1. rhombohedral V6Pt7 (No. 166): AM05 (remark: doubtful: it includes the strain energy of another functional's geometry) energy of formation -0.20 eV per atom